First-principles data

Crystal, Symmetry, Case, Method, Result
TiCo3Al2, "Cmmm, #65", "neutral Ti antisite on the Al site (site 3 of 3), 36-atom cell", GGA-PBEsol, mean outward shift of the defect site's first shell of neighbours -0.010 Å; largest shift of a host atom 0.048 Å
NbVB, "I4/mmm, #139", "neutral Nb vacancy, 30-atom cell", vdW-DF3-opt1, density of states within about 0.4 eV of the Fermi level 0.525 states/eV per atom